Crystal & Symmetry & Functional & Result \\
\hline
Sr$_{2}$InSbS$_{5}$ & Cmc2$_{1}$ & r²SCAN+rVV10 & spontaneous polarisation 29.3 μC/cm²; ferroelectric switching barrier (upper bound) 109 meV per atom; polar double-well depth (upper bound) 109 meV per atom; ideal polarisation reversal field (upper limit) 58.0 MV/cm; nonpolar reference energy per atom above the polar state 109 meV per atom \\
YBi2ScO6 & R3 & r2SCAN meta-GGA & spontaneous polarisation 111 μC/cm²; ferroelectric switching barrier (upper bound) 185 meV per atom; polar double-well depth (upper bound) 17.9 meV per atom; ideal polarisation reversal field (upper limit) 62.2 MV/cm; nonpolar reference energy per atom above the polar state 17.9 meV per atom \\
Na$_{5}$WO$_{4}$N & Cmc2$_{1}$ & r2SCAN meta-GGA & spontaneous polarisation 9.7 μC/cm²; ferroelectric switching barrier (upper bound) 3.7 meV per atom; polar double-well depth (upper bound) 3.7 meV per atom; ideal polarisation reversal field (upper limit) 7.0 MV/cm; nonpolar reference energy per atom above the polar state 3.7 meV per atom \\
2H-zinc sulphide & - & r2SCAN meta-GGA & spontaneous polarisation 63.6 μC/cm²; ferroelectric switching barrier (upper bound) 174 meV per atom; polar double-well depth (upper bound) 174 meV per atom; ideal polarisation reversal field (upper limit) 36.0 MV/cm; nonpolar reference energy per atom above the polar state 174 meV per atom \\
Sr$_{5}$As$_{2}$OSe & Cmc2$_{1}$ & r²SCAN+rVV10 & spontaneous polarisation 15.0 μC/cm²; ferroelectric switching barrier (upper bound) 29.9 meV per atom; polar double-well depth (upper bound) 29.9 meV per atom; ideal polarisation reversal field (upper limit) 31.6 MV/cm; nonpolar reference energy per atom above the polar state 29.9 meV per atom \\
potassium selenate tellurate (K$_{2}$(H$_{6}$TeO$_{6}$)(SeO$_{4}$)) & C2/c & r2SCAN meta-GGA & spontaneous polarisation 0.0 μC/cm² \\
NiSc$_{2}$SnO$_{6}$ & R3 & r²SCAN+U & spontaneous polarisation 90.1 μC/cm²; ferroelectric switching barrier (upper bound) 170 meV per atom; polar double-well depth (upper bound) 50.2 meV per atom; ideal polarisation reversal field (upper limit) 94.4 MV/cm; nonpolar reference energy per atom above the polar state 50.2 meV per atom \\
ferroelectric orthorhombic hafnia & - & r2SCAN meta-GGA & spontaneous polarisation 52.0 μC/cm²; ferroelectric switching barrier (upper bound) 31.1 meV per atom; polar double-well depth (upper bound) 6.2 meV per atom; ideal polarisation reversal field (upper limit) 25.5 MV/cm; nonpolar reference energy per atom above the polar state 27.4 meV per atom \\
Ca4ZnO5 & I4 & r2SCAN meta-GGA & spontaneous polarisation 12.0 μC/cm²; ferroelectric switching barrier (upper bound) 3.4 meV per atom; polar double-well depth (upper bound) 3.4 meV per atom; ideal polarisation reversal field (upper limit) 5.3 MV/cm; nonpolar reference energy per atom above the polar state 3.4 meV per atom \\
CuCrHfS$_{4}$ & Imma & r2SCAN meta-GGA & spontaneous polarisation 0.0 μC/cm² \\
Ca$_{2}$NbN$_{3}$ & Cmc2$_{1}$ & r2SCAN meta-GGA & spontaneous polarisation 52.3 μC/cm²; ferroelectric switching barrier (upper bound) 40.2 meV per atom; polar double-well depth (upper bound) 40.2 meV per atom; ideal polarisation reversal field (upper limit) 12.3 MV/cm; nonpolar reference energy per atom above the polar state 40.2 meV per atom \\
MgV$_{4}$O$_{8}$ & Pm & r²SCAN+U & spontaneous polarisation 30.5 μC/cm²; ferroelectric switching barrier (upper bound) 39.3 meV per atom \\
W$_{3}$MoSe$_{8}$ & P$\bar{6}$m2 & r²SCAN+rVV10 & spontaneous polarisation 0.0 μC/cm² \\
Ca12Al14O33 & I-4 & r2SCAN meta-GGA & spontaneous polarisation 0.0 μC/cm² \\
Bi6MgO8(SO4)2 & C2 & r2SCAN meta-GGA & spontaneous polarisation 36.2 μC/cm²; ferroelectric switching barrier (upper bound) 40.4 meV per atom; polar double-well depth (upper bound) 40.4 meV per atom; ideal polarisation reversal field (upper limit) 20.4 MV/cm; nonpolar reference energy per atom above the polar state 40.4 meV per atom \\
Au$_{2}$SnS$_{3}$ & Cmc2$_{1}$ & r²SCAN+rVV10 & spontaneous polarisation 29.2 μC/cm²; ferroelectric switching barrier (upper bound) 52.2 meV per atom; polar double-well depth (upper bound) 52.2 meV per atom; ideal polarisation reversal field (upper limit) 20.5 MV/cm; nonpolar reference energy per atom above the polar state 52.2 meV per atom \\
HgCd$_{2}$S$_{3}$ & Cmc2$_{1}$ & r²SCAN+rVV10 & spontaneous polarisation 52.9 μC/cm²; ferroelectric switching barrier (upper bound) 80.8 meV per atom; polar double-well depth (upper bound) 80.8 meV per atom; ideal polarisation reversal field (upper limit) 19.4 MV/cm; nonpolar reference energy per atom above the polar state 80.8 meV per atom \\
niobium oxyphosphate (NbO(PO$_{4}$)) & Pna2$_{1}$ & r2SCAN meta-GGA & spontaneous polarisation 0.8 μC/cm²; ferroelectric switching barrier (upper bound) 0.2 meV per atom; polar double-well depth (upper bound) 0.2 meV per atom; nonpolar reference energy per atom above the polar state 0.2 meV per atom \\
tristrontium uranate (Sr$_{3}$UO$_{6}$) & P2$_{1}$/c & r2SCAN meta-GGA & spontaneous polarisation 0.0 μC/cm² \\
GeNb$_{2}$O$_{6}$ & Cc & r2SCAN meta-GGA & spontaneous polarisation 34.6 μC/cm²; ferroelectric switching barrier (upper bound) 6.1 meV per atom; polar double-well depth (upper bound) 6.1 meV per atom; ideal polarisation reversal field (upper limit) 3.4 MV/cm; nonpolar reference energy per atom above the polar state 6.1 meV per atom \\
In$_{2}$AlCrO$_{6}$ & R3 & r²SCAN+U & spontaneous polarisation 73.4 μC/cm²; ferroelectric switching barrier (upper bound) 46.0 meV per atom; polar double-well depth (upper bound) 40.5 meV per atom; ideal polarisation reversal field (upper limit) 25.6 MV/cm; nonpolar reference energy per atom above the polar state 40.5 meV per atom \\
InGa$_{2}$N$_{3}$ & Cmc2$_{1}$ & r2SCAN meta-GGA & spontaneous polarisation 121 μC/cm²; ferroelectric switching barrier (upper bound) 219 meV per atom; polar double-well depth (upper bound) 219 meV per atom; ideal polarisation reversal field (upper limit) 37.5 MV/cm; nonpolar reference energy per atom above the polar state 219 meV per atom \\
Ba$_{3}$ZrNb$_{4}$O$_{15}$ & P4bm & r2SCAN meta-GGA & spontaneous polarisation 31.5 μC/cm²; ferroelectric switching barrier (upper bound) 4.9 meV per atom; polar double-well depth (upper bound) 4.9 meV per atom; ideal polarisation reversal field (upper limit) 2.7 MV/cm; nonpolar reference energy per atom above the polar state 4.9 meV per atom \\
InGaN$_{2}$ & Pmc2$_{1}$ & r2SCAN meta-GGA & spontaneous polarisation 119 μC/cm²; ferroelectric switching barrier (upper bound) 216 meV per atom; polar double-well depth (upper bound) 216 meV per atom; ideal polarisation reversal field (upper limit) 37.3 MV/cm; nonpolar reference energy per atom above the polar state 216 meV per atom \\
thallium formate (TlHCO$_{2}$) & Pnna & r2SCAN meta-GGA & spontaneous polarisation 0.0 μC/cm² \\
Ba$_{2}$YAlS$_{5}$ & Cmc2$_{1}$ & r²SCAN+rVV10 & spontaneous polarisation 29.7 μC/cm²; ferroelectric switching barrier (upper bound) 195 meV per atom; polar double-well depth (upper bound) 181 meV per atom; ideal polarisation reversal field (upper limit) 104 MV/cm; nonpolar reference energy per atom above the polar state 181 meV per atom \\
RbSbS$_{2}$ & P$\bar{1}$ & r²SCAN+rVV10 & spontaneous polarisation 0.0 μC/cm² \\
beta-calcium borohydride & P4$_{2}$/m & r2SCAN meta-GGA & spontaneous polarisation 0.0 μC/cm² \\
Co1 Mg2 O6 W1 & R3 & r²SCAN+U & spontaneous polarisation 83.0 μC/cm²; ferroelectric switching barrier (upper bound) 72.7 meV per atom \\
BaNdFe$_{2}$O$_{5}$ & Pmma & r²SCAN+U & spontaneous polarisation 0.0 μC/cm² \\
barium carbonate (BaCO$_{3}$) & R3m & r2SCAN meta-GGA & spontaneous polarisation 22.5 μC/cm²; ferroelectric switching barrier (upper bound) 52.8 meV per atom; polar double-well depth (upper bound) 52.8 meV per atom; ideal polarisation reversal field (upper limit) 44.5 MV/cm; nonpolar reference energy per atom above the polar state 52.8 meV per atom \\
alpha-triphosphorus pentanitride & C2/c & r2SCAN meta-GGA & spontaneous polarisation 0.0 μC/cm² \\